First-principles data

Compound, Symmetry, System, Method, Result
hexagonal W4Mo3N7, No. 187, ordered P-6m2 structure with 14% unlike-atom pairs, GGA-PBEsol, density of states within about 0.4 eV of the Fermi level 0.519 states/eV per atom; energy relative to the P-6m2 order with 21% unlike pairs 3.819 meV/atom
cubic PdSb2, No. 205, -, GGA-PBEsol, density of states within about 0.4 eV of the Fermi level 0.337 states/eV per atom